{"compound": "tetragonal zircon BiVO4", "space_group": "I41/amd", "expt.": "BiVO4 (phase not stated): refractive index 2.45 (single crystal, at 670 nm, mean refractive index)", "method": "r²SCANh, of the electrons alone, at long wavelengths", "refraction index": 2.253, "optical anisotropy Δn": 0.298}
{"compound": "monoclinic TeSO4", "space_group": "No. 9", "method": "r²SCAN, of the electrons alone, at long wavelengths", "refraction index": 1.989, "optical anisotropy Δn": 0.265}
{"compound": "orthorhombic ZrNbO4F", "space_group": "No. 17", "method": "r²SCAN, of the electrons alone, at long wavelengths", "refraction index": 2.067, "optical anisotropy Δn": 0.289}
{"compound": "ilmenite-type magnesium metagermanate", "expt.": "MgGeO3 (phase not stated): refractive index 1.759 (at 589 nm, greatest principal value)", "method": "HSE06, of the electrons alone, at long wavelengths", "refraction index": 1.814, "optical anisotropy Δn": 0.076}